formula; case; method; remark; Arrhenius activation energy of the reaction from the adsorbed state at 250 °C [eV]; log10 of the frequency factor for reaction of the adsorbed molecule in s⁻¹ at 250 °C; decadic logarithm of the rate coefficient in s⁻¹ for reaction out of the adsorbed state at 250 °C; log10(k_rev/s⁻¹) at 250 °C; base-10 logarithm of the reactive sticking coefficient, 250 °C
amorphous SiO2 film surface with an areal OH density of 4.1/nm²; "reaction C4H12NSi* + H2O → C4H13NOSi + H* at a full inhibitor layer of bis(dimethylamino)dimethylsilane (bound by SiMe2(NMe2)2 + H* → SiC4H12N* + C2H7N; 2.1 per nm²), 1.45 nm² surface unit cell, gas-phase pressure of 10 Pa"; transition-state theory on r²SCAN+rVV10; "this method missed its lab check on layers' densities and losses; one patch of a glass that a learned potential made; the slab has a lower form"; 1.62; 12.3; -3.2; 0.9; -14.0